## Ir (space group Fm-3m), free-standing 1.16 nm thick (100) film, 6 atomic layers, with 6.7 O atoms/nm² adsorbed in an ordered layer on the top face, 300 K, current along [011]
PBEsol on rescaled r²SCAN geometries results
remark: not checked against measurements
ballistic Landauer conductance per unit width at μ − E$_{F}$ = -0.2 eV: 18.6 G₀/nm
ballistic Landauer conductance per unit width at μ − E$_{F}$ = -0.1 eV: 18.2 G₀/nm
ballistic Landauer conductance per unit width at μ − E$_{F}$ = +0.1 eV: 19.5 G₀/nm
ballistic Landauer conductance per unit width at μ − E$_{F}$ = +0.2 eV: 18.4 G₀/nm

## Ta (space group Im-3m), free-standing 0.7 nm thick (110) film, 3 atomic layers, with 6.5 N atoms/nm² adsorbed in an ordered layer on the top face, 300 K, current along [001]
PBEsol on rescaled r²SCAN geometries results
remark: not checked against measurements
G$_{ball}$/W: 9.56 G₀/nm
Sharvin conductance per unit area: 1.06 ×10¹⁵ S/m²
ballistic conductance per unit area relative to bulk: 0.575
bulk-normalized conductivity (CRTA, same τ as bulk): 0.429
fraction of the adsorbate-free film's ballistic conductance along the same lattice direction: 0.558

## Cu (space group Fm$\bar{3}$m), unsupported (100) film with a thickness of 2.32 nm, made, [011] transport, 13 ML slab, 300 K
PBEsol on rescaled r²SCAN geometries results
remark: not checked against measurements
G$_{ball}$/W: 34.3 G₀/nm
Sharvin conductance per unit area: 1.15 ×10¹⁵ S/m²
ballistic conductance per unit area relative to bulk: 0.969
bulk-normalized conductivity (CRTA, same τ as bulk): 0.921

## AlIr (space group Pm$\bar{3}$m), unsupported (100) film with a thickness of 1.05 nm, made, 7 atomic planes, both outermost planes Al, [011] transport at 300 K
PBEsol on rescaled r²SCAN geometries results
remark: not checked against measurements
ballistic Landauer conductance per unit width at μ − E$_{F}$ = -0.2 eV: 6.20 G₀/nm
ballistic Landauer conductance per unit width at μ − E$_{F}$ = -0.1 eV: 6.63 G₀/nm
ballistic Landauer conductance per unit width at μ − E$_{F}$ = +0.1 eV: 7.98 G₀/nm
ballistic Landauer conductance per unit width at μ − E$_{F}$ = +0.2 eV: 9.53 G₀/nm

## Mo (space group Im$\bar{3}$m), unsupported (100) film with a thickness of 3 nm, made, [011] transport, 19 ML slab, 300 K
r2SCAN meta-GGA results
remark: not checked against measurements
G$_{ball}$/W: 29.6 G₀/nm
Sharvin conductance per unit area: 0.765 ×10¹⁵ S/m²
ballistic conductance per unit area relative to bulk: 0.665
bulk-normalized conductivity (CRTA, same τ as bulk): 0.413

## Rh (space group Fm-3m), free-standing 1.14 nm thick (100) film, 6 atomic layers, 300 K, current along [001]
r2SCAN meta-GGA results
remark: not checked against measurements
G$_{ball}$/W: 27.8 G₀/nm
Sharvin conductance per unit area: 1.88 ×10¹⁵ S/m²
ballistic conductance per unit area relative to bulk: 0.793
bulk-normalized conductivity (CRTA, same τ as bulk): 0.617

## W (space group Im-3m), free-standing 0.67 nm thick (110) film, 3 atomic layers, with 7 N atoms/nm² adsorbed in an ordered layer on the top face, 300 K, current along [001]
PBEsol on rescaled r²SCAN geometries results
remark: not checked against measurements
G$_{ball}$/W: 8.41 G₀/nm
Sharvin conductance per unit area: 0.973 ×10¹⁵ S/m²
ballistic conductance per unit area relative to bulk: 0.984
bulk-normalized conductivity (CRTA, same τ as bulk): 0.665
fraction of the adsorbate-free film's ballistic conductance along the same lattice direction: 0.677

## TiSi$_{2}$ (space group Fddd), unsupported (111) film with a thickness of 0.87 nm, made, a < b < c, 14 atomic layers thick, both surfaces Si-terminated, cut 0.28 Å above the next Si plane, T = 300 K, transport along [10$\bar{1}$]
PBEsol on rescaled r²SCAN geometries results
remark: not checked against measurements; partly reconstructed from the ideal cut
G$_{ball}$/W: 4.58 G₀/nm
Sharvin conductance per unit area: 0.410 ×10¹⁵ S/m²
ballistic conductance per unit area relative to bulk: 0.701
bulk-normalized conductivity (CRTA, same τ as bulk): 0.379

## Os (space group P63/mmc), free-standing 4.1 nm thick (0001) film, 19 atomic layers, 300 K, current along [11-20]
PBEsol + non-self-consistent spin-orbit coupling on rescaled r²SCAN geometries results
remark: not checked against measurements; a lower magnetic state may have been missed
ballistic Landauer conductance per unit width at μ − E$_{F}$ = -0.2 eV: 60.0 G₀/nm
ballistic Landauer conductance per unit width at μ − E$_{F}$ = -0.1 eV: 60.6 G₀/nm
ballistic Landauer conductance per unit width at μ − E$_{F}$ = +0.1 eV: 63.7 G₀/nm
ballistic Landauer conductance per unit width at μ − E$_{F}$ = +0.2 eV: 64.9 G₀/nm

## NiSi (space group Pnma), unsupported (001) film with a thickness of 0.84 nm, made, 12 atomic planes, both sides ending in Si 0.59 Å above the adjacent Ni plane as cut, ordered H overlayer adsorbed on the upper side at 5.9 atoms nm⁻², current in the [100] direction at 300 K
PBEsol on rescaled r²SCAN geometries results
remark: not checked against measurements
G$_{ball}$/W: 3.89 G₀/nm
Sharvin conductance per unit area: 0.361 ×10¹⁵ S/m²
ballistic conductance per unit area relative to bulk: 0.552
bulk-normalized conductivity (CRTA, same τ as bulk): 0.229

## TaN (space group P$\bar{6}$m2), unsupported (0001) film with a thickness of 0.72 nm, made, 5 atomic planes, Ta termination on each side, ordered Cl adsorption on the top surface at 6.7 atoms nm⁻², [1$\bar{1}$00] transport at 300 K
r2SCAN meta-GGA results
remark: not checked against measurements; a slightly lower magnetic state may exist; the adsorbed atoms are so close that they probably repel and overlap
ballistic Landauer conductance per unit width at μ − E$_{F}$ = -0.2 eV: 6.72 G₀/nm
ballistic Landauer conductance per unit width at μ − E$_{F}$ = -0.1 eV: 5.71 G₀/nm
ballistic Landauer conductance per unit width at μ − E$_{F}$ = +0.1 eV: 3.55 G₀/nm
ballistic Landauer conductance per unit width at μ − E$_{F}$ = +0.2 eV: 2.79 G₀/nm

## Ru (space group P6$_{3}$/mmc), unsupported (0001) film with a thickness of 1.71 nm, made, slab of 8 atomic layers, ordered F adlayer (7.9 atoms/nm²) on the top surface, 300 K, transport along [11$\bar{2}$0]
PBEsol on rescaled r²SCAN geometries results
remark: not checked against measurements
ballistic Landauer conductance per unit width at μ − E$_{F}$ = -0.2 eV: 28.3 G₀/nm
ballistic Landauer conductance per unit width at μ − E$_{F}$ = -0.1 eV: 28.5 G₀/nm
ballistic Landauer conductance per unit width at μ − E$_{F}$ = +0.1 eV: 28.9 G₀/nm
ballistic Landauer conductance per unit width at μ − E$_{F}$ = +0.2 eV: 30.8 G₀/nm

## CoSi$_{2}$ (space group Fm$\bar{3}$m), unsupported (111) film with a thickness of 1.23 nm, made, 12 atomic planes, both sides ending in Si 0.77 Å above the adjacent Co plane as cut, ordered N overlayer adsorbed on the upper side at 8.2 atoms nm⁻², current in the [10$\bar{1}$] direction at 300 K
r2SCAN meta-GGA results
remark: not checked against measurements; the adsorbed layer is unstable against desorbing as molecules
G$_{ball}$/W: 11.0 G₀/nm
Sharvin conductance per unit area: 0.697 ×10¹⁵ S/m²
ballistic conductance per unit area relative to bulk: 0.872
bulk-normalized conductivity (CRTA, same τ as bulk): 0.568
fraction of the adsorbate-free film's ballistic conductance along the same lattice direction: 0.814

## Pd$_{2}$Si (space group P$\bar{6}$2m), unsupported (0001) film with a thickness of 0.55 nm, made, 3 atomic layers thick, each surface Pd/Si-terminated and cut 1.75 Å above the underlying Pd/Si layer, T = 300 K, current in the [1$\bar{1}$00] direction
PBEsol + non-self-consistent spin-orbit coupling on rescaled r²SCAN geometries results
remark: not checked against measurements
G$_{ball}$/W: 4.69 G₀/nm
Sharvin conductance per unit area: 0.672 ×10¹⁵ S/m²
ballistic conductance per unit area relative to bulk: 1.96
bulk-normalized conductivity (CRTA, same τ as bulk): 1.13

## RhAl (space group Pm-3m), free-standing 2.95 nm thick (110) film, 14 atomic layers, 300 K, current along [001]
r2SCAN meta-GGA results
remark: not checked against measurements
G$_{ball}$/W: 18.7 G₀/nm
Sharvin conductance per unit area: 0.490 ×10¹⁵ S/m²
ballistic conductance per unit area relative to bulk: 1.05
bulk-normalized conductivity (CRTA, same τ as bulk): 0.901

## AlRu (space group Pm$\bar{3}$m), unsupported (100) film with a thickness of 0.45 nm, made, 3 atomic planes, both outermost planes Al, [011] transport at 300 K
PBEsol on rescaled r²SCAN geometries results
remark: not checked against measurements
G$_{ball}$/W: 3.39 G₀/nm
Sharvin conductance per unit area: 0.589 ×10¹⁵ S/m²
ballistic conductance per unit area relative to bulk: 0.430
bulk-normalized conductivity (CRTA, same τ as bulk): 0.348
majority-spin fraction of the ballistic conductance: 67 %